Mg5ZnO6 (C2/m, no. 12), In-for-Mg substitution (In_Mg) (site 3 of 3), 1 in 10
functional: optB88-vdW
remark: doubtful: it includes the strain energy of another functional's geometry
substitution energy E_sub: 5.26 eV

GeBi2Sb2Te7 (P3m1), In substituting for Sb (site 1 of 2), 1 in 6
functional: SevenNet-l3i5 (machine-learned potential)
remark: doubtful: it includes the strain energy of another functional's geometry
substitution energy E_sub: -0.41 eV